Computed values

compound  space group  case  method  remark  result
Cu₂OSe  #9  -  BEEF-vdW  -  density of states within about 0.2 eV of the Fermi level 0.875 states/eV per atom
GaV₄Ge  #123  (001) biaxial strain, ε = +1%  DFT (r2SCAN)  -  density of states within about 0.2 eV of the Fermi level 0.742 states/eV per atom; energy relative to the unstrained cell 2.992 meV/atom; mean in-plane stress, positive in tension 3.267 GPa
ordered TaSi₀.₅Ge₀.₅  #65  -  r2SCAN-L  -  density of states within about 0.2 eV of the Fermi level 0.422 states/eV per atom; mean Fermi velocity 7.374 10⁵ m/s
YCo2P2  I4/mmm  -  HSE12s  -  density of states within about 0.2 eV of the Fermi level 0.235 states/eV per atom; spin polarisation near the Fermi level -8.77 %; largest spin moment on one atom 1.272 μB
AlIn₂Ir₃  #123  (001) biaxial strain, ε = +2.4%  r2SCAN+SOC  -  density of states within about 0.2 eV of the Fermi level 0.314 states/eV per atom; energy relative to the unstrained cell 12.81 meV/atom; mean in-plane stress, positive in tension 5.392 GPa
VTaZrSi₆  #3  -  DFT (r2SCAN)  -  density of states within about 0.2 eV of the Fermi level 0.254 states/eV per atom
AlPd₃  #139  -  hybrid DFT (HSE06)  -  density of states within about 0.2 eV of the Fermi level 0.293 states/eV per atom; mean Fermi velocity 8.448 10⁵ m/s
Al₂NP  #115  -2.4% strain along the [100] axis, no transverse cell relaxation  hybrid DFT (HSE06)  doubtful: the average over energy may be far from the value at the Fermi level itself, and can even change the other way  density of states within about 0.2 eV of the Fermi level 0.054 states/eV per atom
TiCu4Al3  P4/mmm  -  r2SCAN+SOC  -  density of states within about 0.2 eV of the Fermi level 0.309 states/eV per atom
AlAu₂Ta  #194  constrained to the ZrAu₂Al lattice  hybrid DFT (HSE06)  -  density of states within about 0.2 eV of the Fermi level 0.316 states/eV per atom
Ti₂Ta₂GeSi  #99  +2.25% shear deformation between [110] and [001]  DFT (r2SCAN)  -  density of states within about 0.2 eV of the Fermi level 0.511 states/eV per atom; energy relative to the unstrained cell 1.893 meV/atom; shear stress 1.687 GPa
Al₄V₃  #71  -  AM05  -  density of states within about 0.2 eV of the Fermi level 0.797 states/eV per atom
AgRhMo  #44  -  DFT (r2SCAN)  -  density of states within about 0.2 eV of the Fermi level 0.665 states/eV per atom; mean Fermi velocity 4.093 10⁵ m/s; Drude plasma energy (mean over directions) 4.839 eV; resistivity times mean free path, ρλ (mean over directions) 10.40 10⁻¹⁶ Ω m²
AgRhTi  #15  -  SG4  -  density of states within about 0.2 eV of the Fermi level 0.521 states/eV per atom
Pd₃Sc₂Mg  #123  uniaxially strained by +2.4% along [110]  TPSS  doubtful  density of states within about 0.2 eV of the Fermi level 0.502 states/eV per atom
ScInBiO2  I4mm  +1.2% biaxial strain in the (001) plane  revTPSS  -  density of states within about 0.2 eV of the Fermi level 0.216 states/eV per atom